DFT-HSE06 run on LiFeSe2 (space group I-42d) finished: formation enthalpy = -0.85 eV/atom
r2SCAN+U+rVV10 run on W2HI2Br3 (space group Ama2) finished: formation enthalpy = -0.32 eV/atom